{"formula": "MgRuNiGa", "sg": "F-43m", "xc": "DFT-PBEsol", "average DOS within approximately ±0.4 eV of the Fermi level [states/eV per atom]": 0.456}
{"formula": "NaAlP2Se6", "case": "As substituting for P in a sheet, 12.5% As", "xc": "DFT-HSE06", "E_vac − E_VBM [eV]": 6.8}
{"formula": "ZrRhCuIn", "case": "slab model of the (110) surface, approx. thickness 9 Å, Co instead of the outermost Cu", "xc": "vdW-DF3-opt2", "average DOS within approximately ±0.2 eV of the Fermi level [states/eV per atom]": 0.780}
{"formula": "Pt₃Se₄Te₂", "case": "two-dimensional (2D) nanosheet", "xc": "DFT-HSE06", "remark": "doubtful", "electron affinity (EA) [eV]": 3.6}
{"formula": "TaGaOCl4", "case": "Br substituting for Cl in a sheet, 1 in 16", "xc": "DFT-HSE06", "calculated widest gap in the density of states around E_F [eV]": 2.898, "calculated energy gap between occupied and unoccupied states [eV]": 2.898}
{"formula": "K₂ThAu₂Te₄", "sg": "C2/m", "case": "(010)-oriented surface, t_film = 9.1 Å", "xc": "MS-B86bl", "remark": "doubtful: it includes the strain energy of another functional's geometry", "surface energy per unit area [J/m^2]": 0.5}
{"formula": "BiInSb₂Se₆", "sg": "Cm", "case": "two-dimensional (2D) nanosheet, 2-layer", "xc": "r2SCAN+D3(BJ)", "remark": "doubtful", "direction-averaged hole mass m_h (harmonic mean) [m₀]": 0.883}
{"formula": "Ta₃Sn", "sg": "Pm3̄n", "xc": "optB88-vdW", "average DOS within approximately ±0.4 eV of the Fermi level [states/eV per atom]": 1.001}
{"formula": "Al₃B₂P₄As", "sg": "Cm", "case": "(010)-oriented surface, t_film = 3.6 Å", "xc": "r2SCAN+D3(BJ)", "electron affinity (EA) [eV]": 3.8}
{"formula": "RuSn₂", "sg": "I4/mcm", "case": "point defect Bi_{Ru}, 1/8 substitution", "xc": "SOGGA11", "average DOS within approximately ±0.4 eV of the Fermi level [states/eV per atom]": 0.514}
{"formula": "Sc5AsTe5", "sg": "C2/m", "case": "neutral Te vacancy (site 3 of 3), 33-atom cell", "xc": "DFT (LDA)", "average DOS within approximately ±0.4 eV of the Fermi level [states/eV per atom]": 0.496}
{"formula": "Nb6FeSn2", "sg": "P31m", "case": "neutral Sn-on-Nb antisite (14-fold site), 27-atom cell, from the pure elements", "xc": "DFT-r2SCAN", "formation energy E_f [eV]": 0.6}
{"formula": "La₅Si₃O", "sg": "P6₃/mcm", "case": "point defect S_{O}, 1/4 substitution", "xc": "AM05", "average DOS within approximately ±0.4 eV of the Fermi level [states/eV per atom]": 0.669}
{"formula": "Co₃IrSb₄P₄", "sg": "P1", "xc": "DFT-r2SCAN", "E_mix (ref. IrSbP and CoSbP, both P21/c) [meV/atom]": 15.42}
{"formula": "Ca₂SnO₄", "sg": "Pbam", "case": "point defect Mn_{Sn}, 1/8 substitution", "xc": "DFT-HSE06", "calculated widest gap in the density of states around E_F [eV]": 3.774, "calculated energy gap between occupied and unoccupied states [eV]": 3.774, "total magnetization of the cell [Bohr magnetons]": 3, "largest local magnetic moment (spin contribution) [Bohr magnetons]": 2.865, "experiment": "undoped Ca2SnO4 (Pbam): band gap 5.05 eV"}
{"formula": "Ca₂MnBr₆", "case": "point defect S_{Br} (next to 2 Ca and 1 Mn) in a sheet, 1/18 substitution", "xc": "DFT (LDA)", "electron affinity (EA) [eV]": 6.1}